DFT-PBEsol run on ordered Na₀.₅Li₁.₅BeTe₁.₅S₀.₅ (Cm) (remark: doubtful) finished: orientationally averaged effective hole mass (harmonic average) = 0.501 m0